According to TPSS, Ge3Sb2Se2Te4 [R3m, rhombohedral] has a density of states within about 0.4 eV of the Fermi energy of 0.218 states/eV per atom.
At the MACE-MPA-0 (machine-learned potential) level, V8Ta [I4/mmm, tetragonal] (+1.5% biaxial strain in the (001) plane, other dimensions held) shows an energy relative to the unstrained structure of 7.140 meV per atom and an avg. in-plane stress (+ = tension) of 5.299 GPa.
At the MACE-MPA-0 (machine-learned potential) level, RhNi7 [Fm-3m, cubic] shows a formation energy per atom of 0.03 eV atom⁻¹.
According to DD-RSH-CAM, Sn3P4 [P-43m, cubic] (+1.6% biaxial strain in the (111) plane, other dimensions held) has a calculated lowest direct bandgap of 1.280 eV and a median energy of optical excitations of 4.037 eV.